Computed values

Compound; Functional; Remark; Result
the reaction CH3C(O)2CHC(CH2)O* → CH3C(O)2CHC(CH)O* + H* on Rh(100); RPBE//rev-vdW-DF2; -; barrier height from the adsorbed reactant to the transition state 0.81 eV
metathesis reaction IrCl(CO)₃ + SiH₂Cl₂ → IrH(CO)₃ + SiHCl₃ in the gas phase; ωB97M-V//ωB97X-D3(BJ); not checked against measurements; TS enthalpy at 298 K relative to separated reactants (singlet pathway, step 1 of 2) 15.1 kJ mol⁻¹